First-principles data

We ran B3LYP-D4/C-PCM with 12 explicit outer waters on aqueous [Ge(H3SiO4)2(OH)4]²⁻ (octahedral, singlet, ligand bound by 2 O, protonated at O ×6; ligand, in any protonation state: silicate) and found that its mean bond length from Ge to the ligand's O is 1.929 Å, its mean bond length from Ge to hydroxide is 1.910 Å, its number of hydrogen bonds donated to the outer waters is 4 and its number of hydrogen bonds accepted from the outer waters is 8.